DFT results

r²SCAN gives Li3 Mn2 Se6 U1 (C2/m, No. 12) an electron mass (at 7° from [101]) of 1.3 m_e, an electron mass (along b) of 3.9 m_e and an electron mass (at 8° from [10−1]) of 5.1 m_e. r²SCAN gives O12 Pm5 Re2 (C2/m, No. 12) (remark: 4f levels left out) an energy above hull of 15 meV/atom, a density of 7.94 g/cm³, a net moment without 4f moments of 0.00 μB per formula unit and a formation energy with spin-orbit coupling of -3.068 eV/atom. r2SCAN+rVV10 gives O2 Pb2 Ra1 Te1 (P21/m, No. 11) a calculated least direct gap with spin-orbit coupling of 1.83 eV. HSE gives CsRbCuBr4 (P21/m) a calculated least direct gap of 1.57 eV. r²SCAN predicts that NbSe4 (P4/mcc) has a mean Bader basin volume (Nb) of 13.0 Å³ and a mean Bader basin volume (Se) of 25.2 Å³. r²SCAN gives Mg15 Si1 (P-6m2, No. 187) an absorption of a small sphere in water (400 to 700 nm) of 5.5 μm²/μm³ and an absorption of a small sphere in water (700 to 1350 nm) of 1.4 μm²/μm³. r²SCAN gives Ga2 Ni1 Zn8 (C2/m, No. 12) a nearest neighbours (Ni–Zn) of 2.40 Å, a nearest neighbours (Zn–Zn) of 2.44 Å and a nearest neighbours (Zn–Ga) of 2.60 Å. r²SCAN gives Co1 Pt1 Zn1 Zr1 (F-43m, No. 216) an absorption of a small sphere in water (400 to 700 nm) of 12 μm²/μm³ and an absorption of a small sphere in water (700 to 1350 nm) of 5.8 μm²/μm³.